Simulation summary

Crystal	Symmetry	Case	Method	Remark	Result
ordered W₀.₅Mo₀.₅S₀.₅SeTe₀.₅	#156	antimony at the selenium position (Sb_Se) (site 2 of 4), 1 out of 12	r²SCAN+D3(BJ)	doubtful	net spin moment of the cell 0.112 μB; largest spin moment on one atom 0.017 μB
KCrO₂	#194	(112̄0)-oriented surface, thickness t = 4.6 Å	HSE06	not the ground state	net magnetic moment 0.8 μB/atom
Nb₄W₂RuCu	#166	-	r2SCAN	-	lattice constant a 4.505 Å; lattice constant c 22.13 Å
PtAu₈Ag₆	#148	(101̄1)-oriented surface, thickness t = 11.7 Å	r²SCAN+SOC	-	density of states within about 0.2 eV of the Fermi level 0.268 states/eV per atom
TaSnSSe₃	-	bismuth at the selenium position (Bi_Se) (next to 1 Sn and 2 Ta) in a sheet, Bi doping level: 16.7%	MS2	-	density of states within about 0.4 eV of the Fermi level 0.270 states/eV per atom
Pt₂PdAl	#127	mercury at the aluminum position (Hg_Al), 1 out of 8	r2SCAN	-	density of states within about 0.4 eV of the Fermi level 0.540 states/eV per atom
Sb₂AsS₂	#12	molybdenum at the antimony position (Mo_Sb) (3-fold site), 1 out of 12	HSE06	doubtful: it includes the strain energy of another functional's geometry	substitution energy 1.2 eV
NbW6	C2/m	-	PBEsol	-	volume 16 Å³/atom
Ti₂VMo₂	#166	hafnium at the titanium position (Hf_Ti), 1 out of 14	r2SCAN	-	lattice constant a 4.440 Å; lattice constant c 13.65 Å; mean distance from the doped site to its 14 nearest neighbours 2.943 Å; change in volume per atom 0.929 %
K2IrF6	P-3m1	neutral F interstitial, 27-atom cell	HSE06	-	computed gap between filled and empty levels 2.167 eV; net spin moment of the cell 2 μB; largest spin moment on one atom 0.622 μB
YLu₂TaO₇	#63	neutral yttrium-site vacancy (V_Y), relative to the pure elements, supercell of 44 atoms	PET-OMat-S (machine-learned potential)	-	formation energy 13.1 eV
V₁₀Co	#12	(0 0 1)-oriented surface, thickness t = 11.1 Å	r²SCAN+rVV10	-	density of states within about 0.2 eV of the Fermi level 1.138 states/eV per atom